Computed values

DD-RSH-CAM predicts that substitutional Y on the Zr site (Y(Zr)) in ordered Hf0.5Zr0.5O2 (Cmmm) (remark: a lower state may be missing; this method missed its lab check on levels) has an emission FWHM at 300 K for electron capture in charge state 0 of 0.77 eV.

HSE06 predicts that substitutional Ga on the C site (Ga(C)) in 3C-SiC (F-43m) (remark: not checked against measurements) has an emission linewidth at 300 K for hole capture by the -1 charge state of 0.41 eV.

DD-RSH-CAM predicts that substitutional C on the N site (C(N)) in sinoite (Si2ON2) (remark: this method missed its lab check on levels) has an emission FWHM at 300 K for electron capture in charge state 0 of 0.81 eV.

DD-RSH-CAM predicts that W at an interstitial site (W(i)) in B4C (Cm) (remark: a lower state may be missing; a charge may not be stable; this method missed its lab check on levels) has an emission FWHM at 300 K for electron capture in charge state +1 of 0.28 eV.

DD-RSH-CAM predicts that Pd at an interstitial site (Pd(i)) in bixbyite Y2O3 (remark: a lower state may be missing; this method missed its lab check on levels) has an emission FWHM at 300 K for electron capture in charge state +2 of 0.77 eV.

DD-RSH-CAM predicts that P on O's site in MgO (Fm-3m) (remark: this method missed its lab check on levels) has an emission linewidth at 300 K for hole capture by the -1 charge state of 0.71 eV.

HSE06 predicts that substitutional Mn on the Ge site (Mn(Ge)) in ordered Ge0.25Si0.75 (P-4m2) (an ordered alloy) (remark: this method missed its lab check on levels) has an emission linewidth at 300 K for hole capture by the -1 charge state of 0.20 eV.

HSE06 gives Sb on Al's site in zinc-blende AlAs (F-43m) an emission FWHM at 300 K for electron capture in charge state +2 of 0.29 eV.

HSE06 predicts that Mo at an interstitial site (Mo(i)) in c-Si (remark: a lower state may be missing; this method missed its lab check on levels) has an emission FWHM at 300 K for electron capture in charge state +1 of 0.17 eV.

HSE06 gives Ru at an interstitial site (Ru(i)) in trigonal YOF (remark: a lower state may be missing; this method missed its lab check on levels) an emission linewidth at 300 K for hole capture by the +1 charge state of 0.78 eV.

HSE06 gives substitutional Ni on the Sc site (Ni(Sc)) in ordered Sc0.125Al0.875N (Cm) (an ordered alloy) (remark: this method missed its lab check on levels) an emission FWHM at 300 K for electron capture in charge state 0 of 0.60 eV.

HSE06 gives Er on Si's site in zinc-blende GeSi (F-43m) (remark: not converged with the cell's size; a charge may not be stable; not checked against measurements) an emission FWHM at 300 K for electron capture in charge state 0 of 0.31 eV.

HSE06 gives Cu at an interstitial site (Cu(i)) in tausonite (SrTiO3) (remark: a lower state may be missing; this method missed its lab check on levels) an emission FWHM at 300 K for electron capture in charge state +3 of 0.74 eV.

DD-RSH-CAM predicts that interstitial C in α-AlF3 (R-3c) (remark: a lower state may be missing; a charge may not be stable; this method missed its lab check on levels) has an emission FWHM at 300 K for electron capture in charge state +1 of 1.27 eV.

DD-RSH-CAM predicts that Ti at an interstitial site (Ti(i)) in h-BN (remark: a lower state may be missing; this method missed its lab check on levels) has an emission FWHM at 300 K for electron capture in charge state +2 of 0.52 eV.

DD-RSH-CAM gives substitutional K on the Ga site (K(Ga)) in β-Ga2O3 (C2/m) (on the 4i site with 6 O neighbours at a mean 2.00 Å) (remark: a lower state may be missing) an emission FWHM at 300 K for electron capture in charge state -1 of 0.74 eV.

HSE06 predicts that substitutional Pd on the In site (Pd(In)) in zincblende InP has an emission FWHM at 300 K for electron capture in charge state 0 of 0.22 eV.

DD-RSH-CAM gives substitutional Si on the O site (Si(O)) in bromellite (BeO) an emission linewidth at 300 K for hole capture by the 0 charge state of 0.88 eV.

HSE06 predicts that As on O's site in α-quartz SiO2 (P3221) (remark: not checked against measurements) has an emission linewidth at 300 K for hole capture by the -1 charge state of 0.72 eV.

HSE06 predicts that substitutional Ni on the Al site (Ni(Al)) in YAG (Y3Al5O12) (on the 16a site with 6 O neighbours at a mean 1.92 Å) (remark: this method missed its lab check on levels) has an emission FWHM at 300 K for electron capture in charge state 0 of 0.83 eV.

HSE06 predicts that Al at an interstitial site (Al(i)) in beta-Si3N4 (remark: a lower state may be missing; the guest may have taken a host atom's site; this method missed its lab check on levels) has an emission linewidth at 300 K for hole capture by the 0 charge state of 0.63 eV.

HSE06 predicts that substitutional Ni (Ni(C)) in cubic diamond (C) (remark: this method missed its lab check on levels) has an emission FWHM at 300 K for electron capture in charge state +1 of 0.40 eV.

DD-RSH-CAM gives substitutional Ti on the In site (Ti(In)) in ordered In0.125Al0.875N (Cm) (an ordered alloy) (remark: this method missed its lab check on levels) an emission linewidth at 300 K for hole capture by the 0 charge state of 0.70 eV.

DD-RSH-CAM predicts that Au at an interstitial site (Au(i)) in tetragonal rutile SnO2 (remark: a lower state may be missing; this method missed its lab check on levels) has an emission linewidth at 300 K for hole capture by the +2 charge state of 0.73 eV.

HSE06 gives substitutional Na on the Al site (Na(Al)) in ordered Ga0.125Al0.875N (Cm) (an ordered alloy, on the 2a site with 4 N neighbours at a mean 1.90 Å) (remark: a lower state may be missing) an emission FWHM at 300 K for electron capture in charge state -1 of 0.59 eV.

HSE06 gives Li at an interstitial site (Li(i)) in zircon-type ZrSiO4 (remark: a lower state may be missing; this method missed its lab check on levels) an emission linewidth at 300 K for hole capture by the 0 charge state of 0.69 eV.

HSE06 gives Mo at an interstitial site (Mo(i)) in ordered InAs0.25P0.75 (P-43m) (an ordered alloy) (remark: a lower state may be missing; a charge may not be stable; this method missed its lab check on levels) an emission linewidth at 300 K for hole capture by the +1 charge state of 0.23 eV.

HSE06 predicts that Li on In's site in ZnInGaO4 (R3m) has an emission FWHM at 300 K for electron capture in charge state -1 of 0.63 eV.

DD-RSH-CAM gives Mg at an interstitial site (Mg(i)) in ferroelectric LiTaO3 (R3c) (remark: a lower state may be missing; the guest may have taken a host atom's site; this method missed its lab check on levels) an emission linewidth at 300 K for hole capture by the +1 charge state of 0.71 eV.

HSE06 gives substitutional Ta on the Dy site (Ta(Dy)) in C-type Dy2O3 (on the 24d site with 6 O neighbours at a mean 2.28 Å) (remark: a charge may not be stable) an emission linewidth at 300 K for hole capture by the +1 charge state of 0.69 eV.

HSE06 gives substitutional C on the S site (C(S)) in 3R-MoS2 (on the 3a site with 3 Mo neighbours at a mean 2.40 Å) an emission FWHM at 300 K for electron capture in charge state 0 of 0.27 eV.

DD-RSH-CAM predicts that substitutional Cl on the Te site (Cl(Te)) in 2H-MoTe2 (remark: this method missed its lab check on levels) has an emission linewidth at 300 K for hole capture by the 0 charge state of 0.28 eV.